Simulation summary

When orthorhombic AgGa in No. 59 is calculated with r2SCAN, the CIELAB lightness L* is 89, the CIE 1976 a* coordinate is 2, the CIE 1976 b* coordinate is 0.00 and the colour coordinate C* (CIELAB) is 2. We ran r2SCAN on orthorhombic BaTiS₃ in No. 62 and found that its V_zz(Ba) is -2.62 ×10²¹ V/m², its η_Q(Ba) is 0.36, its absolute value of the nuclear quadrupole coupling constant of barium is 14.9 MHz, its highest pure quadrupole resonance frequency of barium is 7.62 MHz, its V_zz(Ti) is 0.28 ×10²¹ V/m² and its η_Q(Ti) is 0.66. We ran r2SCAN on LaAg4In8 in I4/mmm and found that its reflectivity (450 nm) is 72 %, its reflectivity (550 nm) is 72 %, its reflectivity (633 nm) is 73 % and its reflectivity (650 nm) is 73 %. We ran r2SCAN on tetragonal Sr₂MgWO₆ in No. 87 and found that its dE_g/dP is 10.9 meV/GPa, its calculated band gap volume deformation potential is -1.57 eV, its calculated volume deformation potential of the minimum direct band gap is -1.57 eV and its bulk modulus (K) is 144 GPa.